Within r2SCAN+rVV10+SOC, free-standing GaTe monolayer with Si at the Ga site (remark: such values missed their lab check) is found to have a transition level above valence band (+1/0) of 1.26 eV, a transition level below conduction band (+1/0) of 0.46 eV, a transition level relative to the vacuum level (+1/0) of -4.15 eV, a transition level above valence band (0/-1) of 1.68 eV, a transition level below conduction band (0/-1) of 0.03 eV and a transition level relative to the vacuum level (0/-1) of -3.73 eV.

Within hybrid DFT (HSE06), a Ti dopant on a C site in silicon carbodiimide nitride (Si2CN4) (Aea2) (remark: less sure for a partly filled d or f shell; the carriers may be the host's own; a charge may not be stable; the host's gap may be too narrow; this method missed its lab check) is found to have a transition level above valence band (0/-2) of 4.30 eV, a transition level below conduction band (0/-2) of 1.48 eV, a transition level above valence band (-2/-3) of 5.02 eV and a transition level below conduction band (-2/-3) of 0.76 eV.

Within hybrid DFT (HSE06), Ni at an interstitial site in monoclinic hafnia (P21/c) (net magnetization 1 μB (q = +3), 0 μB (q = +2)) (remark: the host itself traps this carrier about as well) is found to have a transition level above valence band (+3/+2) of 0.50 eV and a transition level below conduction band (+3/+2) of 5.22 eV.

Pt at an interstitial site in cubic cadmium sulphide (F-43m) was studied in G₀W₀@r2SCAN + r2SCAN relaxation energies (remark: a lower state may be missing; spin-orbit coupling matters here, and is left out; less sure for a partly filled d or f shell; not converged with the cell's size; not checked against measurements), where its transition level above valence band (+2/+1) equals 0.51 eV and its transition level above valence band (+1/0) equals 1.12 eV.

A Zr dopant on an In site paired with a Zn dopant on an In site in bixbyite indium(III) oxide (energetically preferred configuration in each charge state) was studied in DD-r2SCAN (remark: the pair may not be bound; not checked against measurements), where its transition level above valence band (+2/+1) equals 0.66 eV, its pressure coefficient of the transition level's height above the valence band (+2/+1) equals -14 meV/GPa and its pressure coefficient of the transition level's depth below the conduction band (+2/+1) equals 50 meV/GPa.

Within r2SCAN with HSE06 band edges, a Ta dopant on a Be site in wurtzite beryllia (P63mc) (remark: spin-orbit coupling matters here, and is left out; less sure for a partly filled d or f shell; a charge may not be stable; the host's gap may be too narrow) is found to have a transition level above valence band (-1/-2) of 8.13 eV and a transition level below conduction band (-1/-2) of 1.44 eV.

Within DFT (r2SCAN), H at an interstitial site paired with a vanadium dopant on a Si site in 4H-silicon carbide (P63mc) (at the k site of Si, total magnetic moment 1 μ_B for q = +1 and 2 μ_B for q = 0) (remark: this method missed its lab check) is found to have a transition level above valence band (+1/0) of 1.05 eV and a transition level below conduction band (+1/0) of 1.55 eV.

Within DD-r2SCAN, B on Si's site next to Mg on Si's site in beta-Si3N4 (P63/m) (in its lowest form at each charge) (remark: the pair may not be bound; not checked against measurements) is found to have a transition level above valence band (-2/-3) of 3.29 eV, a pressure coefficient of the transition level's height above the valence band (-2/-3) of 5 meV/GPa and a pressure coefficient of the transition level's depth below the conduction band (-2/-3) of 9 meV/GPa.